According to r²SCAN, HfZr2C3 in I4/mmm has a ρλ along the c-axis of 31.68 10⁻¹⁶ Ω m². According to GGA-PBEsol, cubic MgCNi<sub>3</sub> in No. 221 (-2% (001) biaxial strain) has a ρλ along the c-axis of 10.38 10⁻¹⁶ Ω m², an energy difference ΔE with respect to the unstrained lattice of 10.99 meV/atom and an avg. in-plane stress (+ = tension) of -8.661 GPa. According to r²SCAN, CaCu5-type YCu<sub>5</sub> has a ρλ along the c-axis of 6.178 10⁻¹⁶ Ω m². At the r²SCAN level, tetragonal CaGaO in No. 129 (constrained to the CaGaN lattice) shows a ρλ along the c-axis of 35.30 10⁻¹⁶ Ω m².